Calculated properties

formula & symmetry & case & method & remark & result & experiment \\
\hline
Mg2VBr6 & P-31m & Mn substituting for Mg, 1 in 6 & vdW-DF-C09 & - & calculated largest energy gap near the Fermi level 0.716 eV; calculated gap between the highest occupied and lowest unoccupied levels 0.716 eV & - \\
delta-Al$_3$Ni$_2$ & - & neutral antisite Ni on the Al sublattice (6-fold site), 30-site supercell, μ_Ni at the Ni-rich limit & PBE & doubtful & E$_f$ 0.64 eV & - \\
zinc-blende GaP & F-43m & (110) surface, 11.5 Å film & PBE+D3(BJ) & - & conduction band minimum below the vacuum level 4.18 eV & electron affinity = 3.45 eV (single crystal, (110) face, cleaved surface, approximate preliminary value, photoemission) \\
In2S3 & R-3c & (0001) surface, 11.9 Å film & r2SCAN+rVV10 & - & conduction band minimum below the vacuum level 5.88 eV & - \\